1. Nb_2 cluster on a 1T-HfS2 monolayer, no reaction with the surface: HSE06+D3(BJ)//r²SCAN+rVV10 (remark: the same calculation in r2SCAN+rVV10 missed its lab check; the program warned about an electronic state) ΔE(upright or heaped − flat-lying) 2.65 eV
2. amorphous SiO2 slab bearing 4.1 OH per square nanometer of surface, band of the bend of CH bonded to two C and Ru (mixed with the C-C stretch of CH bonded to two C and Ru; the 3rd highest in wavenumber of 4 such; 2 modes per cell) at the reacting site before the step O-H* + O-Ru(C5H5)* → (O)2Ru* + CpH (earlier: RuCp2 binds at O-H and loses Cp as CpH), 1.5 nm² supercell: r²SCAN+rVV10 (remark: not checked against measurements; one small patch, and a learned potential made the glass) per-cell infrared absorption intensity for light polarized normal to the surface 7.2 km/mol
3. transition state of the gas-phase protolysis Hf(N(CH3)2)3Cp + CH3OH → Hf(N(CH3)2)3(CH3O) + CpH, singlet-state reaction: ωB97X-D3(BJ) distance between the Hf and C atoms of the bond being broken 2.73 Å, Mayer bond order of the breaking Hf–C bond 0.57, distance between the H and O atoms of the bond being broken 1.29 Å, Mayer bond order of the breaking H–O bond 0.34, incipient Hf–O bond distance 2.10 Å, Mayer bond order of the incipient Hf···O bond 0.63
4. amorphous In-Ga-Zn oxide (In:Ga:Zn = 1:1:4), O atom (bonded to 1 In, 1 Ga and 2 Zn; 2.93 Å from the defect) at interstitial H (charge +1; as a hydroxyl; nearest metals Zn at 2.3 Å, Ga at 2.4 Å, Zn at 2.5 Å, Ga at 2.6 Å and Zn at 3.1 Å): LAK on r²SCAN geometries (remark: such values missed their lab check; a learned potential made the glass; includes a lasting rearrangement of the glass) oxygen-17 quadrupolar coupling C_Q 1.86 MHz
5. Si-Si scission by OH⁻(aq) (Si model cluster: SiH2(SiH3)-SiH3), 2 additional explicit water molecules, 1 M etchant, associative mechanism: ωB97M-V/SMD//B3LYP-D4 (remark: this method missed its lab check) ΔE‡_elec(gas) contribution to ΔG‡ (25 °C) -110.7 kJ/mol, contribution of implicit solvation to the free energy of activation at 25 °C 99.4 kJ/mol, vibrational zero-point term in the activation Gibbs energy at T = 25 °C 6.4 kJ/mol, ΔH_therm contribution to ΔG‡(25 °C) 2.6 kJ/mol, ΔG‡ − ΔH‡ at 25 °C (entropic term, −TΔS‡) 40.7 kJ/mol
6. amorphous In-Ga-Zn oxide (In:Ga:Zn = 3:1:2), In atom (bonded to 5 O and 1 H; to 6 O without the defect; 2.25 Å from the defect) at an O vacancy holding two H (charge 0; as two H on metals; the missing O was bonded to 4 In; nearest metals In at 2.1 Å, In at 2.2 Å, In at 2.5 Å, In at 2.5 Å and Ga at 3.6 Å): LAK on r²SCAN geometries (remark: such values missed their lab check, which had only other elements; a learned potential made the glass; the sign means little, as η is near 1) ¹¹⁵In quadrupole coupling C_Q (eQV_zz/h) -157 MHz
7. bare W(110), P atom (bonded to 4 W of the surface) of reacted PCl3 (split into P (on W) and 3 × Cl (on W)), coverage 0.88 per nm²: RPBE ΔSCF on r²SCAN+rVV10 geometries (remark: its lab check passed, but had no case like this; other products may be lower) P 2p3/2 binding energy (referenced to the Fermi level, calibrated to one measured line) 128.26 eV
8. a-InGaZnO (In:Ga:Zn = 2:1:1), O atom (bonded to 2 In and 2 Ga; 2.91 Å from the defect) at an O vacancy (charge +2; the missing O was bonded to 2 In and 1 Ga; nearest metals In at 2.0 Å, In at 2.3 Å, Ga at 2.5 Å, In at 3.1 Å and In at 3.4 Å): DFT-r2SCAN (remark: such values missed their lab check; a learned potential made the glass; includes a lasting rearrangement of the glass) oxygen-17 quadrupolar coupling C_Q 3.35 MHz, asymmetry parameter η of the electric field gradient tensor 0.73
9. amorphous-phase GeSe2, reaction Se-Se + H2S → Se-SH + H-Se of one molecule with one Se-Se bond, at one 2.36 Å bond picked as typical, with the attacked Se bonded to 1 Se and 1 Ge, and the leaving Se to 1 Ge and 1 Se at an angle of 98° to the bond: r²SCAN on r²SCAN+rVV10 geometries (remark: the same calculation in r2SCAN+rVV10 missed its lab check on reaction energies; a learned potential made the glass) ΔrE relative to the infinitely separated molecule and glass, negative if exoergic 0.66 eV
10. fcc-Ir(111)/melt-quenched-Ti3SiN4/fcc-Ir(111) stack with a barrier of about 10 Å, lowest-E of 3 small samples, bottom → top, close-packed rows ∥, leads aligned: RPBE (remark: the same calculation in r2SCAN missed its lab check; a learned potential made the glass; the film has at least partly crystallized) rigid W_sep at the weakest rigid cut 3.17 J m⁻², relaxed work of separation at the weakest rigid cut 2.97 J m⁻², rigid work of adhesion of the bottom Ir/Ti3SiN4 interface 4.50 J m⁻², rigid-cut work of separation, Ti3SiN4/upper Ir 3.74 J m⁻²
11. amorphous In-Zn oxide (In:Zn = 1:1), O atom (bonded to 4 In at 2.08 to 2.59 Å), defect-free, quenched sample 5: r²SCAN with semicore states (remark: such values missed their lab check; a learned potential made the glass) oxygen-17 quadrupolar coupling C_Q 2.65 MHz
12. (111)-oriented silicon in which every top surface atom carries one H atom, etch step (*Si)Si(OH)3 + H(g) → *Si• + SiH(OH)3(g) (H• breaking the last Si-Si back bond), 1.15 nm² supercell: HSE06-D3(BJ)//r²SCAN+rVV10 (remark: this method missed its lab check on barriers; a lower path may exist; a state is metallic, and so sensitive to the k-mesh; its electronic state is in doubt; semilocal DFT tends to lower or remove radicals' barriers) transition-state energy relative to the separated reactants 0.80 eV
13. bare monoclinic HfO2(001), surface Hf atom (bonded to 6 O, and to F of the adsorbate; 1.0 Å below the adsorbate-free surface's top heavy atom; one of 2 alike) beside intact adsorbed MoF6, coverage 0.95 per nm²: HSE06 ΔSCF on r²SCAN+rVV10 geometries (remark: its lab check passed, but had no case like this; the surface is metastable, as it has a lower form; partly dissociated, with a bond stretched by over 18%; its calibration, in a metal, may not carry over; at best metastable, as a reacted form is lower; a bond of the surface opens; less sure for a transition metal in a compound) EB(Hf 4f7/2) (adsorbate-free surface E_vac = 0, calibrated to one experimental line) 22.11 eV
14. porous organosilicate glass (SiCOH) with two methyl groups to three Si (modelled as Si27C18O45H54), reaction Si-CH3 + CH3OH → Si-OCH3 + CH4 of one molecule with one Si-CH3 bond, at one 1.85 Å bond picked for a low product, with the attacked Si bonded to 3 O and 1 C, and the leaving C to 3 H and 1 Si at angles of 111°, 111° and 112° to the bond: r²SCAN on r²SCAN+rVV10 geometries (remark: not checked against measurements; the glass is a bond-switching model) reactant complex energy with respect to the isolated molecule and the empty glass -0.24 eV
15. Ru(0001), with a quarter layer of O in hcp hollows (2×2), C atom (bonded to 3 H and Pt; C-Pt 2.14 Å) of intact adsorbed Pt(MeCp)Me3, coverage 0.99 per nm²: r²SCAN on r²SCAN+rVV10 geometries (remark: partly dissociated, with a bond stretched by over 18%) ground-state Bader charge of C -0.18 e, Q_Bader of C (final state, incl. core-hole charge) -1.04 e, adsorbate Bader electron gain in the core-hole state (overstates charge transfer) 0.71
16. hydroxylated α-Al2O3(0001), with 15.3 bridging OH per nm², O atom (in a molecule with no bond to the surface; bonded to H and O; accepting an H bond from O, donating an H bond to O) of intact adsorbed H2O2, coverage 0.73 per nm²: r²SCAN ΔSCF on r²SCAN+rVV10 geometries initial-state contribution to the O 1s core-level shift relative to the substrate peak 2.96 eV